r2SCAN+D4 predicts that a free-standing 2D crystal of BiAsSeTe2 (R3m, rhombohedral) (1-layer slab) (remark: doubtful) has an ionization energy of 5.34 eV. HSE06@PBE gives the (100) facet of β-NaFeO2-type zinc germanium nitride (10.9 Å thick film) an ionization energy of 6.46 eV. PBE predicts that the (010) facet of nickel trialuminide (P21/m, monoclinic) (8.6 Å thick film) has a work function of 4.01 eV. r2SCAN gives Sc2InN3 (Immm) an energy of formation of -1.40 eV/atom.